Calculated properties

Within rev-vdW-DF2, Cu in place of one Ti atom 3.1 Å below the Si/Ti-terminated TiSi(210) surface (axes b < c < a) is found to have a height of Cu relative to the top atomic plane of the clean surface of -2.67 Å, an off-center displacement of Cu of 0.48 Å, a r(Cu–nearest Si) of 2.52 Å, a r(Cu–nearest Ti) of 2.70 Å, a net Bader charge of Cu of -0.10 e and a largest shift in a host atom's position of 0.21 Å.

Cu in place of one Ti atom 1.1 Å below the Si/Ti-terminated Ti5Si3(0001) surface was studied in rev-vdW-DF2, where its height of Cu relative to the top atomic plane of the clean surface equals -1.06 Å, its off-center displacement of Cu equals 0.07 Å, its r(Cu–nearest Si) equals 2.47 Å, its r(Cu–nearest Ti) equals 2.74 Å, its net Bader charge of Cu equals -0.20 e and its largest shift in a host atom's position equals 0.10 Å.